Sc2NaInSe4 (P2/m) / hybrid DFT (HSE06) (remark: doubtful) / CBM effective mass: 0.73 m_0
orthorhombic ZnSiN2 / hybrid DFT (HSE06) / CBM effective mass: 0.35 m_0
Cs2NiF4 (I4/mmm) / HSEsol / CBM effective mass: 5.01 m_0
PSF3 (Pmn2_1), at 2 gigapascals / r²SCAN+D3(BJ) / CBM effective mass: 0.64 m_0
Ba2Bi2O5 (P21/c), +1.5% uniaxial strain along [010], other dimensions held / DFT (PBEsol) / CBM effective mass: 0.59 m_0
Mg2CdHgSeTe3 (Pm) / hybrid DFT (HSE06) / CBM effective mass: 0.14 m_0
Li4SiGeS6 (P1) / AM05 / CBM effective mass: 1.38 m_0
AsSe (P21/c) / r²SCAN+D3(BJ) / CBM effective mass: 0.61 m_0
Li3CuI4 (Amm2) / vdW-DF3-opt1 / CBM effective mass: 0.27 m_0
LuBiO3 (R3c) / DFT (r2SCAN) / CBM effective mass: 0.74 m_0
chalcopyrite AgAlTe2, +1.5% equibiaxial strain in (100) / mBJ / CBM effective mass: 0.18 m_0
C10H8Cl2F2N2Pt (P-1), at 1 gigapascals / HSE06+D3(BJ) / CBM effective mass: 2.50 m_0
Cu3AgGe2S4Se2 (P1) / DFT (LDA) (remark: doubtful: the gap is so narrow that the bands may be inverted) / CBM effective mass: 0.06 m_0
SnWS4 (R3m) / r²SCAN+rVV10 (remark: doubtful: the gap is so narrow that the bands may be inverted) / CBM effective mass: 0.39 m_0
LiYbS2 (R-3m) / HSEsol / CBM effective mass: 0.40 m_0
RbLaSe2 (R-3m) / hybrid DFT (HSE06) / CBM effective mass: 0.55 m_0
CB4Cl6O (R3m), at 1 gigapascals / rMS-RPBEl (remark: doubtful) / CBM effective mass: 2.09 m_0
RbPbRhF6 (F-43m) / GLLB-SC (remark: doubtful: the differences between the cells may be largely numerical noise or rounding) / CBM effective mass: 2.00 m_0
SrCaMgPAs (Cmc2_1), biaxially strained by +3.6% in the (100) plane, cell otherwise fixed / mBEEF / CBM effective mass: 0.43 m_0
CuAlTe2 (I-42d), +3% biaxial strain in the (001) plane, other dimensions held / DFT (PBEsol) / CBM effective mass: 0.09 m_0
YGe2TaO8 (I-4m2), uniaxial [001] strain of +3% / DFT (PBEsol) (remark: doubtful) / CBM effective mass: 0.45 m_0
K2MgGeS4 (I-42m) / BLYP+D3 / CBM effective mass: 0.80 m_0
CdGa4P4Se (R3m), same cell size and shape as CdGa4As4Se / DFT (r2SCAN) / CBM effective mass: 0.08 m_0
calcite-type InBO3 (R-3c), uniaxial [1-100] strain of -1% / GLLB-SC / CBM effective mass: 0.46 m_0